| compound | symmetry | system | functional | cell volume per atom [Å³ per atom] |
|---|---|---|---|---|
| Y$_{3}$Cu$_{2}$Pd$_{2}$Ga$_{4}$ | Cm | under biaxial strain of +4.5% in the (001) plane | SevenNet-0 (machine-learned potential) | 19.3 |